With r2SCAN on HSE06 geometries, we obtain for the V_Al–B_Al complex in wurtzite aluminum nitride (charge -1, spin 1, about C1 symmetry, nucleus: Al with 4 N at 1.87 to 1.95 Å, 1.95 Å from the atom with the most spin) (remark: the sign means little, as η is near 1) a quadrupole coupling eQVzz/h of ²⁷Al of 5.51 MHz.

Calculations on the Be_Al defect in α-alumina (charge 0, spin 1/2, about C1 symmetry, nucleus: Al with 6 O at 1.85 to 1.97 Å, 3.35 Å from the atom with the most spin) with HSE06 hybrid DFT yield a quadrupole coupling eQVzz/h of ²⁷Al of 1.81 MHz, a field-gradient asymmetry η of 0.50, a net spin on the atom (in its Voronoi cell) of 0.000 electrons, a net s spin on the atom (in its PAW sphere) of -0.001 electrons and a net p spin on the atom (in its PAW sphere) of -0.001 electrons.